{"compound": "Mg3Cd3S5Se", "space_group": "P3m1, No. 156", "method": "DFT-PBEsol", "volume [Å³ per atom]": 19.1}
{"compound": "ordered Zn0.25Hg0.75S", "space_group": "Cm, No. 8", "method": "DFT-PBEsol", "volume [Å³ per atom]": 23.9}